{"formula": "PbS(11-20) surface", "sg": "P63mc, No. 186", "case": "8.2 Å slab", "xc": "GGA-PBE", "VBM depth below vacuum [eV]": 4.60, "lab value": "PbS (Fm-3m): ionisation energy = 5 eV (photoemission threshold)"}
{"formula": "IKMgNiO6(11-20) surface", "sg": "P312, No. 149", "case": "10.4 Å slab", "xc": "GGA-PBEsol", "VBM depth below vacuum [eV]": 5.58}
{"formula": "ordered W0.25Mo0.75S0.25Se1.75", "sg": "Cm, No. 8", "case": "ultrathin sheet, layer number N = 1", "xc": "PBE+D3(BJ)", "remark": "doubtful", "VBM depth below vacuum [eV]": 5.37}
{"formula": "α-PbO2-type GeO2(001) surface", "case": "7.3 Å slab", "xc": "GGA-PBE", "VBM depth below vacuum [eV]": 7.34}
{"formula": "cristobalite-type AsBO4(100) surface", "case": "6.9 Å slab", "xc": "r²SCAN", "VBM depth below vacuum [eV]": 7.42}
{"formula": "Al3As3GaIn2P3(010) surface", "sg": "Cm, No. 8", "case": "18.2 Å slab", "xc": "WC", "VBM depth below vacuum [eV]": 5.10}
{"formula": "CsICl2", "sg": "R-3m", "case": "(11-20) surface, 9.0 Å film", "xc": "PBE+D3(BJ)", "VBM depth below vacuum [eV]": 5.59}
{"formula": "ordered Sn0.25Si0.25Ge0.5(11-20) surface", "sg": "P3m1, No. 156", "case": "film thickness: 8.2 Å, termination: H", "xc": "GGA-PBE", "VBM depth below vacuum [eV]": 4.68}
{"formula": "AlN", "sg": "Fm-3m", "case": "(001) surface, 4.0 Å film", "xc": "HSE06@PBE", "VBM depth below vacuum [eV]": 5.77, "lab value": "AlN (P63mc): ionisation energy = 9.5 eV (air-exposed epitaxial film, unchanged after sputter and anneal, synchrotron ARUPS)"}
{"formula": "CuInO2(11-20) surface", "sg": "P3m1, No. 156", "case": "6.9 Å slab", "xc": "GGA-PBEsol", "VBM depth below vacuum [eV]": 4.71}
{"formula": "ClGaTe", "sg": "Pnnm, No. 58", "case": "ultrathin sheet, layer number N = 1", "xc": "r2SCAN+D3(BJ)", "VBM depth below vacuum [eV]": 6.84}
{"formula": "ordered Cd0.8Hg0.2Te(100) surface", "sg": "Imm2, No. 44", "case": "6.9 Å slab", "xc": "GGA-PBE", "VBM depth below vacuum [eV]": 5.11}
{"formula": "orthorhombic MgN2Si(100) surface", "case": "10.6 Å slab", "xc": "DFT-LDA", "VBM depth below vacuum [eV]": 5.07}
{"formula": "ordered In0.6Ga0.2Al0.2Sb(11-20) surface", "sg": "R3m, No. 160", "case": "9.0 Å slab", "xc": "r²SCAN", "VBM depth below vacuum [eV]": 4.86}
{"formula": "BiSbSeTe2", "sg": "R3m, No. 160", "case": "ultrathin sheet, layer number N = 1", "xc": "PBE+D3(BJ)", "remark": "doubtful", "VBM depth below vacuum [eV]": 5.16}
{"formula": "As4Ba3Cd2(010) surface", "sg": "C2/m, No. 12", "case": "9.3 Å slab", "xc": "RPBE", "VBM depth below vacuum [eV]": 2.58}